{"compound": "4H-SiC", "space_group": "P63mc", "system": "As on Si's site next to C on Si's site, 4H polytype, charge +1, C1 symmetry, local vibrational mode: the 2nd highest of 6 found about its light atoms, mostly of atoms other than the defect's C, in a phonon gap", "method": "r2SCAN meta-GGA", "remark": "its lab check passed, but had no case like this; the defect has a further local mode, which wasn't calculated", "harmonic wavenumber ν̃ [cm⁻¹]": 714}
{"compound": "amorphous InGaZnO4 of low density (5.24 g/cm³)", "system": "mean spectrum of 8 random O atoms, defect-free, quenched sample 1, 1 eV broadening, energy scale calibrated to ZnO's measured peak", "method": "LAK with a full core hole on r²SCAN geometries", "remark": "not checked against measurements; a learned potential made the glass", "oxygen K-edge photoabsorption cross section at peak 1 of 2 [Mb]": 0.90, "O K-edge XAS peak cross-section (peak 2 of 2) [Mb]": 0.59}
{"compound": "clean TiN(100) surface", "system": "reaction [C5H4N]* + Ru(tmm)(CO)3 → [C5H4N]Ru(tmm)(CO)2* + CO (Ru(tmm)(CO)3 = tricarbonyl(trimethylenemethane)ruthenium) at a full inhibitor layer of pyridine (bound by pyridine → C5H4N* + ½ H2; 4.5 per nm²), 1.78 nm² cell", "method": "rev-vdW-DF2//r²SCAN+rVV10", "remark": "not checked against measurements; from a constrained structure, not a true saddle; its electronic state is in doubt", "activation barrier from the adsorbed state [eV]": 6.85}
{"compound": "SiBCN glass (H atomic fraction 8%, model stoichiometry Si₂₈B₂₄N₅₄C₈H₁₀)", "system": "reaction B-N + H2O → B-OH + H-N of one molecule with one B-N bond, at one 1.45 Å bond picked for a low transition state, with the attacked B bonded to 3 N, and the leaving N to 1 H and 2 B at angles of 104° and 118° to the bond", "method": "rev-vdW-DF2 on r²SCAN+rVV10 geometries", "remark": "barely checked against measurements; the glass is a bond-switching model; this glass's gap and easiest reactions may be those of defects; probably about 0.2 eV too low, to judge by coupled cluster on molecules; the attacked bond doesn't fully break", "saddle-point energy (isolated molecule + pristine glass taken as zero) [eV]": -0.25}